When CuF6Pa [R-3] is calculated with r2SCAN+rVV10, the formation energy per atom is -3.3 eV/atom.
We ran DFT-r2SCAN on Au3Pd4Sn [I4/mmm] and found that its density ρ is 14.30 g/cm^3, its decomposition energy (negative if stable) is 13 meV per atom, its cohesive energy (E_coh) is 4.00 eV/atom and its DOS(E_F) is 0.37 per eV per atom.
We ran r2SCAN+U on BiO48Sr7W16 [P1] (remark: the magnetic order is undecided) and found that its largest atom-resolved magnetic moment is 0.86 Bohr magnetons, its saturation magnetisation μ_0M_s is 0.19 T and its energy advantage of parallel spin alignment over the best alternative arrangement is 0.0 meV per magnetic atom.
We ran DFT-r2SCAN on AlCa2FO9Si2Ti [P1] and found that its density ρ is 3.47 g/cm^3, its decomposition energy (negative if stable) is -2 meV per atom and its cohesive energy (E_coh) is 6.40 eV/atom.